DFT results

We ran rMS-RPBEl on CoPd5HfGe4 in Amm2, orthorhombic (remark: doubtful: it includes the strain energy of another functional's geometry) and found that its ΔH_mix relative to Co6HfGe4 (P-6m2) and Pd6HfGe4 (P-6m2) is 14.48 meV/atom.

When Co5PdHfGe4 in Amm2, orthorhombic is calculated with AM05 (remark: doubtful: it includes the strain energy of another functional's geometry), the ΔH_mix relative to Co6HfGe4 (P-6m2) and Pd6HfGe4 (P-6m2) is 23.61 meV/atom.